Calculated properties

Task: estimate the optB86b-vdW result for 3L-WSe2 with the stacking sequence AbA CaC AcA (registry given bottom first, anions in caps) (remark: not checked against measurements).
Answer: lattice const. (fixed to the 1L value) 3.297 Å, binding energy per interface between layers 25.04 meV Å⁻², electrostatic potential of the top vacuum region relative to the bottom one 50.7 mV and perpendicular 2D polarization P⊥ (positive from bottom to top) 0.449 pC/m